Calculations on monoclinic ZnCdIn4Se8 (No. 5) (+1% uniaxial strain along [001]) with DFT (r2SCAN) yield a volume per atom of 28.5 Å^3/atom. Calculations on TaSi3Ge4 (P-43m) with GFN1-xTB (tight binding) yield a volume per atom of 22.9 Å^3/atom.